We ran binary-encounter-Bethe (BEB) theory on G0W0 levels//ωB97X-D3(BJ) on gaseous ZnHPh (name: hydrido(phenyl)zinc) (remark: not checked against measurements) and found that its total electron-impact ionization cross section at 10 eV is 0.322 Å², its total electron-impact ionization cross section at 12 eV is 1.30 Å², its total electron-impact ionization cross section at 15 eV is 3.38 Å², its total electron-impact ionization cross section at 20 eV is 7.04 Å², its total electron-impact ionization cross section at 30 eV is 12.3 Å² and its total electron-impact ionization cross section at 50 eV is 16.5 Å².

We ran binary-encounter-Bethe (BEB) theory on G0W0 levels//ωB97X-D3(BJ) on gaseous NMe2 (name: dimethylaminyl radical) (remark: not checked against measurements) and found that its total electron-impact ionization cross section at 10 eV is 0.00887 Å², its total electron-impact ionization cross section at 12 eV is 0.291 Å², its total electron-impact ionization cross section at 15 eV is 0.883 Å², its total electron-impact ionization cross section at 20 eV is 2.62 Å², its total electron-impact ionization cross section at 30 eV is 5.35 Å² and its total electron-impact ionization cross section at 50 eV is 7.68 Å².

We ran binary-encounter-Bethe (BEB) theory on G0W0 levels//ωB97X-D3(BJ) on gaseous SiClI (name: chloroiodosilylene) (remark: not checked against measurements) and found that its total electron-impact ionization cross section at 10 eV is 0.106 Å², its total electron-impact ionization cross section at 12 eV is 1.20 Å², its total electron-impact ionization cross section at 15 eV is 3.40 Å², its total electron-impact ionization cross section at 20 eV is 6.64 Å², its total electron-impact ionization cross section at 30 eV is 10.4 Å² and its total electron-impact ionization cross section at 50 eV is 12.5 Å².

We ran binary-encounter-Bethe (BEB) theory on G0W0 levels//ωB97X-D3(BJ) on gaseous PH2(hmds) (name: (bis(trimethylsilyl)amino)phosphine) (remark: not checked against measurements) and found that its total electron-impact ionization cross section at 10 eV is 0.279 Å², its total electron-impact ionization cross section at 12 eV is 1.43 Å², its total electron-impact ionization cross section at 15 eV is 4.89 Å², its total electron-impact ionization cross section at 20 eV is 12.9 Å², its total electron-impact ionization cross section at 30 eV is 23.8 Å² and its total electron-impact ionization cross section at 50 eV is 31.8 Å².

When gaseous GeH2(OH) (name: dihydrido(hydroxo)germanium) is calculated with binary-encounter-Bethe (BEB) theory on G0W0 levels//ωB97X-D3(BJ) (remark: not checked against measurements), the total electron-impact ionization cross section at 10 eV is 0.160 Å², the total electron-impact ionization cross section at 12 eV is 0.399 Å², the total electron-impact ionization cross section at 15 eV is 1.17 Å², the total electron-impact ionization cross section at 20 eV is 2.59 Å², the total electron-impact ionization cross section at 30 eV is 4.58 Å² and the total electron-impact ionization cross section at 50 eV is 6.09 Å².

We ran binary-encounter-Bethe (BEB) theory on Hartree-Fock orbitals with an ωB97M-V threshold on gaseous MoCl4(OEt) (name: tetrachloro(ethoxo)molybdenum) (remark: not checked against measurements; its ionization threshold is unsure) and found that its total electron-impact ionization cross section at 10 eV is 0.0719 Å².

We ran binary-encounter-Bethe (BEB) theory on Hartree-Fock orbitals with an ωB97M-V threshold on gaseous Te2 (name: ditellurium) (remark: not checked against measurements; its ionization threshold is unsure) and found that its total electron-impact ionization cross section at 10 eV is 1.09 Å² and its total electron-impact ionization cross section at 12 eV is 2.68 Å².

When gaseous Sn(vinyl)2 (name: divinyltin) is calculated with binary-encounter-Bethe (BEB) theory on G0W0 levels//ωB97X-D3(BJ) (remark: not checked against measurements), the total electron-impact ionization cross section at 10 eV is 0.515 Å², the total electron-impact ionization cross section at 12 eV is 1.85 Å², the total electron-impact ionization cross section at 15 eV is 3.94 Å², the total electron-impact ionization cross section at 20 eV is 7.47 Å², the total electron-impact ionization cross section at 30 eV is 12.1 Å² and the total electron-impact ionization cross section at 50 eV is 15.2 Å².

We ran binary-encounter-Bethe (BEB) theory on G0W0 levels//ωB97X-D3(BJ) on gaseous SiH(NH2) (name: amidohydridosilicon) (remark: not checked against measurements) and found that its total electron-impact ionization cross section at 10 eV is 0.284 Å², its total electron-impact ionization cross section at 12 eV is 0.892 Å², its total electron-impact ionization cross section at 15 eV is 1.97 Å², its total electron-impact ionization cross section at 20 eV is 3.57 Å², its total electron-impact ionization cross section at 30 eV is 5.61 Å² and its total electron-impact ionization cross section at 50 eV is 6.93 Å².

When gaseous Ta(CH2Ph)Cl4 (name: (benzyl)tetrachlorotantalum) is calculated with binary-encounter-Bethe (BEB) theory on G0W0 levels//ωB97X-D3(BJ) (remark: not checked against measurements), the total electron-impact ionization cross section at 10 eV is 0.220 Å², the total electron-impact ionization cross section at 12 eV is 1.34 Å², the total electron-impact ionization cross section at 15 eV is 5.71 Å², the total electron-impact ionization cross section at 20 eV is 14.0 Å², the total electron-impact ionization cross section at 30 eV is 25.2 Å² and the total electron-impact ionization cross section at 50 eV is 33.7 Å².

We ran binary-encounter-Bethe (BEB) theory on G0W0 levels//ωB97X-D3(BJ) on gaseous PH(OH) (name: hydrido(hydroxo)phosphorus) (remark: not checked against measurements) and found that its total electron-impact ionization cross section at 10 eV is 0.160 Å², its total electron-impact ionization cross section at 12 eV is 0.494 Å², its total electron-impact ionization cross section at 15 eV is 1.17 Å², its total electron-impact ionization cross section at 20 eV is 2.46 Å², its total electron-impact ionization cross section at 30 eV is 4.31 Å² and its total electron-impact ionization cross section at 50 eV is 5.74 Å².

We ran binary-encounter-Bethe (BEB) theory on G0W0 levels//ωB97X-D3(BJ) on gaseous GaCl(NH2) (name: amidochlorogallium) (remark: not checked against measurements) and found that its total electron-impact ionization cross section at 10 eV is 0.115 Å², its total electron-impact ionization cross section at 12 eV is 0.560 Å², its total electron-impact ionization cross section at 15 eV is 1.89 Å², its total electron-impact ionization cross section at 20 eV is 4.05 Å², its total electron-impact ionization cross section at 30 eV is 6.79 Å² and its total electron-impact ionization cross section at 50 eV is 8.94 Å².